compound & system & method & remark & result \\
\hline
amorphous Al2O3 & reaction Al-O + H2 → Al-H + H-O of one molecule with one Al-O bond, at one 1.83 Å bond picked as typical, with the attacked Al bonded to 5 O, and the leaving O to 3 Al at angles of 98° and 107° to the bond, before the molecule comes & r²SCAN+rVV10 & a learned potential made the glass & partial charge of the attacked aluminum from Bader analysis 2.50 e; Bader effective charge of the departing O atom -1.67 e \\
amorphous phase of AlN & reaction Al-N + NH3 → Al-NH2 + H-N of one molecule with one Al-N bond, at one 2.06 Å bond picked as typical, with the attacked Al bonded to 4 N, and the leaving N to 5 Al at angles of 90°, 96°, 110° and 154° to the bond, in the product & r²SCAN+rVV10 & a learned potential made the glass; other bonds change too; the molecule falls apart with no barrier & partial charge of the attacked aluminum from Bader analysis 2.40 e; Bader effective charge of the departing N atom -1.96 e; net atomic charge of the molecule's N from Bader analysis -1.66 e; Bader charge on the transferred H atom 0.32 e \\